TM run on ordered In0.75Ga0.25Se0.75S0.25 (space group Pm, no. 6), ultrathin sheet, 2 monolayers (remark: doubtful) finished: ionization potential = 5.6 eV
DFT-LDA run on silver tricyanomethanide (space group Ima2, no. 46), ultrathin sheet, 2 monolayers finished: ionization potential = 6.2 eV